Calculated properties

## TlNiInF6 [P312, #149], on the lattice of TlNiGaF6
r²SCAN results
single-crystal elastic constant C44: 18.21 GPa
largest single-site spin moment (m_max): 1.738 μB
Poisson's ratio (Voigt–Reuss–Hill average): 0.412
polycrystalline longitudinal sound velocity: 3.688 km s⁻¹
S-wave velocity of the polycrystalline material: 1.429 km s⁻¹
Debye characteristic temperature from elastic data: 191.9 K

## Mg4VO5 [I4/m], spins 120° spiral
HSE06 results
calculated bandgap energy: 2.98 eV

## La3Ni2Sn7 [Cmmm, #65], -2.4% uniaxial strain along [010]
optPBE-vdW results
near-Fermi-level density of states (DOS, window half-width ≈ 0.4 eV): 0.458 states/eV per atom

## InGaS3 [Cmc21], -1.2% biaxial strain in the (010) plane
PBEsol+D3 results
average electron effective mass: 0.21 m0

## VHfTaS6 [R-3, #148], R-3 order with 100% unlike pairs
rev-vdW-DF2 results
calculated bandgap energy: 0.00 eV

## Co5Ga6 [Immm, #71], +2% uniaxial strain along [100]
r²SCAN results
strain energy: 3.627 meV atom⁻¹
uniaxial stress (+ tensile, − compressive): 4.896 GPa

## CV2 [Pbcn, #60], at 5 GPa
PBEsol results
near-Fermi-level density of states (DOS, window half-width ≈ 0.4 eV): 0.646 states/eV per atom

## Rb2KAu3Sb2 [R-3m]
HSE06 results
calculated bandgap energy: 1.65 eV

## VCu3 [P4/mmm, #123]
BLYP+SOC results
near-Fermi-level density of states (DOS, window half-width ≈ 0.2 eV): 0.728 states/eV per atom

## TiSn2NbSe8 [P3m1], on the lattice of TiSn2NbS8
r²SCAN+D3(BJ) results
near-Fermi-level density of states (DOS, window half-width ≈ 0.4 eV): 0.258 states/eV per atom
Voigt–Reuss–Hill shear modulus: 38.29 GPa
Hill-averaged Young's modulus: 98.34 GPa
single-crystal elastic constant C11: 174.6 GPa
single-crystal elastic constant C12: 54.80 GPa
single-crystal elastic constant C13: 38.04 GPa

## BaCaAg2As2 [P-3m1, #164], +1.5% uniaxial strain along [11-20], other dimensions held
evGW0@r²SCAN results
calculated bandgap energy: 0.23 eV

## VMnIrRh [Pmmm]
PET-OMat-S (machine-learned potential) results
Voigt–Reuss–Hill shear modulus: 121.1 GPa
Hill-averaged Young's modulus: 303.5 GPa
Poisson's ratio (Voigt–Reuss–Hill average): 0.253
polycrystalline longitudinal sound velocity: 5.431 km s⁻¹
S-wave velocity of the polycrystalline material: 3.124 km s⁻¹
Debye characteristic temperature from elastic data: 434.8 K